Simulation summary

formula, case, theory, remark, C11 [GPa], C22 [GPa], C33 [GPa], C23 [GPa], C13 [GPa], C12 [GPa]
ZrO2 (polar orthorhombic Pca2₁) doped with Sc on 6.25% of the cation sublattice and charge-balanced by vacancies on 1.56% of O sites, "(111) film at -1% biaxial strain, one quasi-random Zr30Sc2O63 cell, single domain, axis 1 the long one and 3 along the polarization as counted from fluorite", r2SCAN, not checked against measurements, 371, 385, 387, 132, 116, 152